Calculated properties

Sn₂Cu₂Sm [#129]
functional: r2SCAN meta-GGA
elongation of the equilibrium shape: 1.02
flatness of the equilibrium shape: 1
share of the equilibrium shape on its main form of face: 27 %
mean surface energy of the equilibrium shape: 0.98 J/m²
formation energy of a 5 nm particle: -0.274 eV per atom
sphericity of the equilibrium shape: 0.98

MoRu4Al3 [Im-3m]
functional: r2SCAN meta-GGA
bulk modulus: 246 GPa